Q: What does r²SCAN give for AgHg6InSi4O4F24 (#1)?
A: The magnetic moment per atom is 0.00 μ_B/atom.

Task: estimate the r²SCAN result for Li3YMn2Zr2N6 (#8).
Answer: highest magnetic moment on any atom 3.57 μB, volume magnetization μ0M 0.00 T and energy gain of the FM state over the most stable alternative spin configuration -297 meV per magnetic atom

Measurements on SrCuO2 (Cmcm) find a density of 5.32 g/cm³ (single crystal, X-ray density).
Task: estimate the r²SCAN result for orthorhombic SrCuO2.
Answer: mass per unit volume 5.34 g/cm³ and cohesive energy (E_coh) 4.78 eV atom⁻¹

Q: What does r²SCAN+rVV10 give for the magnesium zirconium selenide MgZrSe3 (#161)?
A: The volume per atom is 24.0 Å3/atom.

Task: estimate the HSE result for CuBO2 (#122).
Answer: computed smallest direct gap 3.10 eV

Q: What does r²SCAN give for the aluminum niobium tungsten oxide Al54Nb13W14O81 (#150)?
A: The computed energy gap is 0.00 eV.

Task: estimate the HSE result for Zn2InRuO6 (R3).
Answer: computed energy gap 2.32 eV

Task: estimate the r²SCAN result for the tantalum tungsten cobalt boride TaWCo4B2 (#11).
Answer: magnetic moment per atom 0.00 μ_B/atom

Q: What does r²SCAN give for the indium aluminum oxide InAlO (#143)?
A: The formation energy from the elements is -1.76 eV atom⁻¹.

Task: estimate the r²SCAN+U result for CuCoInO4 (P2/m).
Answer: formation energy from the elements -1.29 eV atom⁻¹

Task: estimate the r²SCAN result for the Cs-Au-Hg compound CsAuHg (#62).
Answer: volume per atom 39.0 Å3/atom

Task: estimate the r²SCAN result for the Hf-Nb-Mn compound Hf4Nb2Mn7 (#166).
Answer: highest magnetic moment on any atom 3.10 μB, volume magnetization μ0M 0.15 T and absolute spin polarisation at the Fermi level 9 %

Q: What does r²SCAN+rVV10 give for H4Si9O16 (#82)?
A: The magnetic moment per atom is 0.00 μ_B/atom.

Q: What does r²SCAN+U+rVV10 give for the manganese fluoride MnF6 (#2)?
A: The shear modulus is 9 GPa and the Young's modulus of elasticity is 23 GPa.

Q: What does r²SCAN give for the strontium gold sulfide SrAu2S2 (#141)?
A: The shear modulus is 14 GPa and the Young's modulus of elasticity is 37 GPa.

Task: estimate the r²SCAN result for the barium titanium tantalum oxide Ba4TiTa3O12 (#123).
Answer: mass per unit volume 8.14 g/cm³, energy relative to competing phases 14 meV atom⁻¹, cohesive energy (E_coh) 6.78 eV atom⁻¹ and DOS at the Fermi level 0.15 per eV per atom

Q: What does r²SCAN give for the chromium iron germanide CrFeGe (#123)?
A: The highest magnetic moment on any atom is 2.96 μB, the volume magnetization μ0M is 0.04 T and the absolute spin polarisation at the Fermi level is 68 %.

Q: What does PBEsol+DMFT at 600 K with a fixed double counting give for NbV3S8 (Cm) (double counting: fixed, bands: pbesol, kelvin: 600)?
A: The proportion of states on the magnetic ions at the poorer edge of the DMFT band gap, defined as 0 if the gap is absent or set by a broad band is 0.00 %.

Q: What does r²SCAN give for the Nb-Mn-Os compound NbMn3Os (#4)?
A: The computed energy gap is 0.00 eV.

Task: estimate the r²SCAN result for the Fe-Pd-Au compound FePd6Au (#123).
Answer: highest magnetic moment on any atom 3.59 μB, volume magnetization μ0M 0.50 T, absolute spin polarisation at the Fermi level 63 % and energy gain of the FM state over the most stable alternative spin configuration 18 meV per magnetic atom

Q: What does r²SCAN give for the copper palladium fluoride CuPd2F6 (#14)?
A: The mass per unit volume is 5.47 g/cm³, the energy relative to competing phases is 8 meV atom⁻¹ and the cohesive energy (E_coh) is 3.47 eV atom⁻¹.

Q: What does r²SCAN give for the silver scandium oxide Ag3ScO3 (#2)?
A: The magnetic moment per atom is 0.00 μ_B/atom.

Q: What does r²SCAN+rVV10 give for KNaMn4As2Te2 (Amm2)?
A: The volume per atom is 25.2 Å3/atom.

Q: What does r²SCAN give for the barium iron zinc arsenide BaFeZnAs2 (#129)?
A: The highest magnetic moment on any atom is 2.91 μB, the volume magnetization μ0M is 0.00 T, the absolute spin polarisation at the Fermi level is 0.00 % and the energy gain of the FM state over the most stable alternative spin configuration is -330 meV per magnetic atom.